Calculated properties

rev-vdW-DF2 predicts that the band of the Si-O stretch of OH bonded to Si (mixed with the motion of the slab's own bonds; the lower in wavenumber of 2 such; one mode per cell) at the reacting site after the step O-SiMe3* + ZrCl4 → O-ZrCl3* + SiMe3Cl (earlier: SiMe3(NMe2) binds at O-H and loses NMe2 as HNMe2) on α-cristobalite SiO2(101) surface with 4.9 single silanol groups per nm² (A_cell = 1.6 nm²) (remark: the product may have lower forms) has a mean length of the stretching bonds of 1.646 Å. r2SCAN+rVV10 predicts that the band of the Si-H stretch of SiH bonded to three Si (4 modes per cell) beside the reacting site before the step SiCl4(g) → SiCl3* + Cl* (at two bonded surface atoms (bare Si and bare Si)) on otherwise H-covered Si(110) (1.3 nm² cell) has a mean length of the stretching bonds of 1.495 Å and a Cartesian force constant between the bond's two atoms (along the bond) of 15.8 eV/Å². rev-vdW-DF2 predicts that the band of the symmetric Si-C stretch of CH3 bonded to Si (one mode per cell) at the reacting site before the step O-H* + O-SiMe2(NMe2)* → (O)2SiMe2* + HNMe2 (earlier: SiMe2(NMe2)2 binds at O-H and loses NMe2 as HNMe2) on a-InGaZnO4 surface at a coverage of 6.9 OH/nm² (A_cell = 1.2 nm²) (remark: one small patch, and a learned potential made the glass) has a mean length of the stretching bonds of 1.868 Å. rev-vdW-DF2 gives the band of the C-C stretch of CH3 bonded to C (mixed with the symmetric N-C stretch of CH bonded to two C and N; the 3rd highest in wavenumber of 3 such; one mode per cell) at the reacting site after the step SiH3(NiPr2) → SiH3* + NiPr2* on bare Mo(110) (1.1 nm² cell) (remark: the product may have lower forms) a mean length of the stretching bonds of 1.531 Å. PBEsol predicts that the band of the antisymmetric Pt-C stretch of CH bonded to two C and Pt (mixed with the skeletal bend at CH bonded to two C and Pt; one mode per cell) at the reacting site after the step Pt(MeCp)Me3 → C9H15Pt* + H* (Pt(MeCp)Me3 dissociates at a C-H bond of the ring's methyl) on Ir(111) surface with a (2×2) overlayer of O in fcc hollows at 0.25 ML coverage (A_cell = 1.0 nm²) (remark: the product may have lower forms) has a mean length of the stretching bonds of 2.310 Å. r2SCAN+rVV10 predicts that the band of the antisymmetric Hf-O stretch of O bonded to two Al and Hf (mixed with the skeletal bend at Al bonded to six O; the higher in wavenumber of 2 such; one mode per cell) at the reacting site after the step O-H* + (O)2HfCl2* → (O)3HfCl* + HCl (earlier: HfCl4 binds at O-H and loses Cl as HCl, then the grafted group loses Cl as HCl to another O-H) on hydroxylated alpha-Al2O3 (0001) carrying 15.3 × 10¹⁴ bridging OH/cm² (A_cell = 1.4 nm²) (remark: the product may have lower forms) has a mean length of the stretching bonds of 1.914 Å and a Cartesian force constant between the bond's two atoms (along the bond) of 24.0 eV/Å². rev-vdW-DF2 gives the band of the C-H stretch of CH bonded to two C and two Ru (one mode per cell) at the reacting site after the step RuCp2 → Ru(C5H5)* + C5H5* on pristine Ru(0001) slab (A_cell = 1.0 nm²) (remark: the product may have lower forms) a mean length of the stretching bonds of 1.095 Å. r2SCAN+rVV10 gives the band of the O-H stretch of weakly hydrogen-bonded OH bonded to Hf and two La (one mode per cell) at the reacting site after the step O-HfCl3* + H2O → O-HfCl2(OH)* + HCl (earlier: HfCl4 binds at O-H and loses Cl as HCl) on hydroxylated h-La2O3(0001) (10.0 OH nm⁻²) (A_cell = 1.2 nm²) (remark: one of several forms of this termination; the product may have lower forms) a mean length of the stretching bonds of 0.968 Å, a Cartesian force constant between the bond's two atoms (along the bond) of 46.8 eV/Å² and a hydrogen-bond length from H to Cl of 2.67 Å.